Task: estimate the r2SCAN+U result for LiTlNpF6 in P-31c.
Answer: average Bader charge of Li 0.92 e, average Bader charge of Tl 0.92 e, average Bader charge of Np 2.77 e and average Bader charge of F -0.77 e

Q: What does r2SCAN+rVV10 give for Y6InSi2Te3 in C2/m?
A: The average Bader charge of Y is 1.69 e, the average Bader charge of In is -1.67 e, the average Bader charge of Si is -2.12 e and the average Bader charge of Te is -1.41 e.

Q: What does r2SCAN+U give for Sr2CeTaO6 in #14?
A: The average Bader charge of Sr is 1.61 e, the average Bader charge of Ce is 2.09 e, the average Bader charge of Ta is 3.01 e and the average Bader charge of O is -1.39 e.

Task: estimate the DFT-r2SCAN result for LiSr2AtO6 in #12.
Answer: average Bader charge of Li 0.92 e, average Bader charge of Sr 1.65 e, average Bader charge of At 3.29 e and average Bader charge of O -1.25 e